Calculated properties

monoclinic Sc4CN (C2/m) by MACE-MPA-0 (machine-learned potential) → minimum optical phonon frequency ω_min at the Γ point (imaginary modes negative) 168.7 cm⁻¹
orthorhombic RuFeSi (Cmcm), (100) facet, 3.8 Å thick by DFT (LDA) → magnetization M 0.5 μB per atom
monoclinic lanthanum phosphate (P21/c), neutral point defect H_i, 24-atom cell, μi = μi(pure element) by hybrid DFT (HSE06) (remark: doubtful: it includes the strain energy of another functional's geometry) → defect formation energy 3.6 eV
tetragonal CrCuAl (P4/nmm) by DFT (PBEsol) → incompressibility 173 GPa